With r²SCAN+rVV10 with HSE06 band edges, we obtain for ScSe (100)/GeSe (100) (remark: this method failed a lab check: a barrier's change between two metals on one substrate) an n-type barrier height of 0.24 eV and a p-type barrier height of 1.09 eV. With r²SCAN with HSE06 band edges, we obtain for a Sm contact to 3C-SiC (110) (remark: this method failed its lab check; 4f levels left out) an n-type barrier height of 0.81 eV and a p-type barrier height of 1.41 eV. With r²SCAN with hybrid band edges, we obtain for amorphous Al2O3 on AlGaAs2 (remark: a learned potential made the glass; this method failed its lab check) a conduction band offset (Al2O3 minus AlGaAs2) of 1.497 eV and a valence band offset (barrier for holes from AlGaAs2 into Al2O3) of 4.017 eV. Calculations on a Pd3P contact to β-Ga2O3 (100) with r²SCAN with HSE06 band edges (remark: this method failed its lab check) yield an n-type barrier height of 0.92 eV and a p-type barrier height of 3.27 eV. With r²SCAN with hybrid band edges, we obtain for amorphous Sc0.7Tb0.3O1.5 on SiGe (remark: a learned potential made the glass; this method failed its lab check; 4f levels left out) a conduction band offset (Sc0.7Tb0.3O1.5 minus SiGe) of 2.136 eV and a valence band offset (barrier for holes from SiGe into Sc0.7Tb0.3O1.5) of 2.717 eV. Calculations on an Y5Sn3 contact to 3C-SiC (110) with r²SCAN with HSE06 band edges (remark: this method failed its lab check) yield an n-type barrier height of 0.79 eV and a p-type barrier height of 1.43 eV. With r²SCAN+rVV10 with HSE06 band edges, we obtain for Fm-3m LaTe(100) on I-42d SiO2(110) (remark: this method failed a lab check: a barrier's change between two metals on one substrate) an n-type barrier height of 2.37 eV and a p-type barrier height of 5.46 eV. Calculations on the Ag (001)–Si2N2O (010) (sinoite type) interface with r²SCAN+rVV10 with HSE06 band edges yield an n-type barrier height of 4.12 eV. Calculations on a film of amorphous Y0.6Ga0.4O1.5 on 1L MoTe2 with r²SCAN with hybrid band edges (remark: a learned potential made the glass; this method failed its lab check) yield a conduction band offset (Y0.6Ga0.4O1.5 minus MoTe2) of 1.876 eV and a valence band offset (barrier for holes from MoTe2 into Y0.6Ga0.4O1.5) of 2.233 eV. Calculations on a HfB2 contact to InGaAs2 (001) with r²SCAN with HSE06 band edges (remark: this method failed a lab check: a barrier's change between two contacts on one III–V crystal; this method failed a lab check: a barrier's change between two nitrides or other such compounds on Si or Ge) yield an n-type barrier height of -0.05 eV and a p-type barrier height of 0.57 eV. With r²SCAN, we obtain for (0001)-oriented Y3Ge5 contact on (111)-oriented germanium, with gallium substituted for germanium at the interface (1.2×10¹⁴ per cm²) (remark: the Fermi level reaches a band edge; an idealized interface; this method failed its lab check) an n-type Schottky barrier ΦBn of 0.09 eV and a p-type SBH of 0.27 eV. Calculations on a PdSi contact to AlGaN2 (10-10) with r²SCAN with HSE06 band edges (remark: this method failed its lab check) yield an n-type barrier height of 1.57 eV and a p-type barrier height of 2.61 eV. Calculations on a TaPd3 contact to O-terminated diamond (001) with r²SCAN with HSE06 band edges (remark: this method failed its lab check) yield an n-type barrier height of 1.48 eV and a p-type barrier height of 3.81 eV. With r²SCAN+rVV10 with HSE06 band edges, we obtain for Pm-3m NdCd(100) on Pnma GeS(001) (remark: this method failed a lab check: a barrier's change between two metals on one substrate; 4f levels left out) an n-type barrier height of 0.64 eV and a p-type barrier height of 1.05 eV. Calculations on a Ca2In contact to Ge (001) with r²SCAN with HSE06 band edges (remark: this method failed its lab check) yield an n-type barrier height of 0.58 eV and a p-type barrier height of 0.08 eV. With r²SCAN with HSE06 band edges, we obtain for Y5Si3 on Si(111), with segregated La (remark: this method failed its lab check) an n-type barrier height of 0.23 eV and a p-type barrier height of 0.89 eV. With r²SCAN+rVV10 with HSE06 band edges, we obtain for the NiAl (110)–Sr-terminated SrHfO3 (101) (orthorhombic perovskite type) interface an n-type barrier height of 1.70 eV. Calculations on a ScSb contact to 4H-SiC (0001) with r²SCAN with HSE06 band edges (remark: this method failed its lab check) yield an n-type barrier height of 1.24 eV and a p-type barrier height of 1.90 eV. With r²SCAN with HSE06 band edges, we obtain for TaIr on InAs(001) (remark: this method failed its lab check) an n-type barrier height of -0.38 eV and a p-type barrier height of 0.63 eV. Calculations on the Pt (111)–C (110) (diamond structure) interface with r²SCAN+rVV10 with HSE06 band edges yield an n-type barrier height of 3.97 eV. Calculations on a TaN contact to AlP (001) with r²SCAN with HSE06 band edges (remark: this method failed a lab check: a barrier's change between two contacts on one III–V crystal; this method failed a lab check: a barrier's change between two nitrides or other such compounds on Si or Ge) yield an n-type barrier height of 1.06 eV and a p-type barrier height of 1.20 eV. Calculations on a film of amorphous Be2Nd2O5 on GaN with r²SCAN with hybrid band edges (remark: a learned potential made the glass; this method failed a lab check: barrier for electrons; 4f levels left out) yield a conduction band offset (Be2Nd2O5 minus GaN) of 1.616 eV. With r²SCAN+rVV10 with HSE06 band edges, we obtain for the Pt (111)–YF3 (001) (β-YF3 type) interface an n-type barrier height of 5.59 eV. With r²SCAN with HSE06 band edges, we obtain for an α-FeSi2 contact to Si (111), with interfacial Ir (remark: this method failed its lab check) an n-type barrier height of 0.73 eV and a p-type barrier height of 0.38 eV. With r²SCAN with HSE06 band edges, we obtain for a MoAl5 contact to α-Ga2O3 (0001) (remark: this method failed its lab check) an n-type barrier height of -0.58 eV and a p-type barrier height of 5.20 eV. Calculations on ScAg on InAlAs2(110) with r²SCAN with HSE06 band edges (remark: this method failed its lab check) yield an n-type barrier height of 0.39 eV and a p-type barrier height of 0.97 eV. Calculations on the Cu3Au (111)–LaOCl (001) (matlockite type) interface with r²SCAN+rVV10 with HSE06 band edges yield an n-type barrier height of 2.10 eV. Calculations on the CuAu (101)–KBr (110) (rock salt type) interface with r²SCAN+rVV10 with HSE06 band edges yield an n-type barrier height of 2.52 eV. Calculations on a Hf2Ga contact to BeTe (001) with r²SCAN with HSE06 band edges (remark: this method failed its lab check) yield an n-type barrier height of 1.71 eV and a p-type barrier height of 0.69 eV. Calculations on Cl as an interstitial at the interface of Mo(110) on 4H-SiC(0001) (1.22×10¹⁴ per cm²) with r²SCAN (remark: another sort of site lies lower; the cell has a built-in field; an idealized interface; this method failed its lab check on Si and Ge) yield an n-type Schottky barrier ΦBn of 1.32 eV and a p-type SBH of 1.28 eV. With r²SCAN with HSE06 band edges, we obtain for CoSi2 on ZnO(0001) (remark: this method failed its lab check) an n-type barrier height of -0.90 eV and a p-type barrier height of 3.40 eV. With r²SCAN+rVV10 with HSE06 band edges, we obtain for MgAu (110)/Zr2N2S (0001) (remark: this method failed a lab check: a barrier's change between two metals on one substrate) an n-type barrier height of -0.02 eV and a p-type barrier height of 1.45 eV.